DFT results

r2SCAN+rVV10 run on monoclinic SnAu2O4 (#10) finished: ρ_calc = 7.86 g/cm^3, energy above the convex hull of competing phases = 151 meV per atom, cohesive energy (E_coh) = 3.98 eV per atom, DOS at the Fermi level = 0.19 per eV per atom
r2SCAN+U run on orthorhombic W2HfO5 (#63) finished: ρ_calc = 9.52 g/cm^3, energy above the convex hull of competing phases = 300 meV per atom